Q: What does DFT-PBEsol give for Fe2Mn(001) surface (space group I4/mmm, no. 139) (10.6 Å thick) (remark: doubtful)?
A: The surface energy is 3.19 J/m2.

Q: What does PW91 give for ordered Mg0.5Zn0.5O(11-20) surface (space group R-3m, no. 166) (9.0 Å thick)?
A: The surface energy is 1.98 J/m2.

Task: estimate the DFT-r2SCAN result for MgInAlO4(11-20) surface (space group R3m, no. 160) (8.3 Å thick).
Answer: surface energy 1.40 J/m2

Task: estimate the PBE+D3 result for Lu2InAl2As(010) surface (space group Amm2, no. 38) (4.2 Å thick) (remark: doubtful: it includes the strain energy of another functional's geometry).
Answer: surface energy 1.24 J/m2

Task: estimate the MACE-MPA-0 (machine-learned potential) result for NbVO5(010) surface (space group Cm, no. 8) (9.3 Å thick).
Answer: surface energy 0.55 J/m2

Task: estimate the PBE+D3(BJ) result for rock-salt cadmium oxide(001) surface (11.9 Å thick) (remark: doubtful: it includes the strain energy of another functional's geometry).
Answer: surface energy 0.91 J/m2
As measured, CdO (Fm-3m) has a mean surface energy of 0.5 J/m² (rough surface enthalpy from heat of dissolution of powder, heat of solution calorimetry).

Q: What does PBE+D3 give for GaAlPSb(11-20) surface (space group R3m, no. 160) (4.1 Å thick) (remark: doubtful: it includes the strain energy of another functional's geometry)?
A: The surface energy is 0.59 J/m2.

Task: estimate the SevenNet-l3i5+D3(BJ) (machine-learned potential) result for In3PAs2(100) surface (space group C2, no. 5) (6.3 Å thick).
Answer: surface energy 0.73 J/m2